DFT results

compound, space group, case, functional, "minimum ΔE_swap for one atom pair (MLIP energies and geometries, no DFT relaxation) [eV]", "ΔE of the lowest-energy other atomic arrangement vs. the reference crystal by machine-learning force field (minimal cells, or any cell if clearly more stable than the reference, MLFF-relaxed and not DFT-relaxed) [meV atom⁻¹]"
rhombohedral MgTiN2, R-3m, pair: Mg Ti, a learned potential, 0.49, 19